Computed values

According to HSE06 ΔSCF on r2SCAN+rVV10 geometries, a surface Hf atom (bonded to 6 O, and to N of the adsorbate; 1.5 Å below the adsorbate-free surface's top heavy atom) beside intact adsorbed SiH(NMe2)3 on OH-terminated m-HfO2(-111) (terminal OH: 2.3 nm⁻², bridging OH: 2.3 nm⁻²) (areal coverage of 0.76 per square nanometer) (remark: its lab check passed, but had no case like this; less sure for a transition metal in a compound) has an E_B(Hf 4f7/2) − E_B(substrate Hf 4f7/2) of 0.22 eV.